Simulation summary

Compound & Space group & System & Functional & net magnetization [μB/atom] \\
\hline
Gd1 O2(010) slab & C2/m & film thickness 5.8 Å & PBEsol & 2.33 \\